crystal, symmetry, method, remark, hole conductivity effective mass (directional harmonic mean) [m_0]
Mg4Hg6Te3S5Se2, C2, PBEsol, doubtful: the gap is so narrow that the bands may be inverted, 0.157